{"compound": "In2GaAlP4", "space_group": "R3m, #160", "system": "+1.6% equibiaxial strain in (0001)", "method": "GGA-PBEsol", "me* [m₀]": 0.11}
{"compound": "NaBaTiBiO6", "space_group": "F-43m, #216", "system": "+0.5% equibiaxial strain in (001)", "method": "BLYP", "remark": "doubtful", "me* [m₀]": 0.34}
{"compound": "Lu2C2N4O", "space_group": "C2/c, #15", "method": "r²SCAN", "remark": "doubtful", "me* [m₀]": 1.05}
{"compound": "Be3ZnS2Te2", "space_group": "P3m1, #156", "method": "AK13", "remark": "doubtful", "me* [m₀]": 0.67}
{"compound": "K4In4As3P", "space_group": "P1, #1", "method": "r²SCAN", "remark": "doubtful", "me* [m₀]": 0.21}
{"compound": "C7H8N4Te", "space_group": "P21", "system": "-3% biaxial strain in the (010) plane", "method": "HSE06+D3", "me* [m₀]": 4.17}
{"compound": "RbLiWO4", "space_group": "P63, #173", "method": "r²SCAN", "me* [m₀]": 0.63}
{"compound": "Pb2BO3Br", "space_group": "P321, #150", "method": "vdW-DF3-opt2", "me* [m₀]": 0.92}
{"compound": "Hf2GeSiO8", "space_group": "P-4m2", "method": "mBJ", "me* [m₀]": 0.70}
{"compound": "triclinic Mg2V2O7", "system": "uniaxially strained by -1% along [010]", "method": "GGA-PBEsol", "me* [m₀]": 5.46}
{"compound": "MgCd2Sn2S5", "space_group": "R-3m, #166", "method": "HSE", "me* [m₀]": 0.23}
{"compound": "Na2AlGaSSe3", "space_group": "P1, #1", "method": "GGA-PBEsol", "me* [m₀]": 0.23}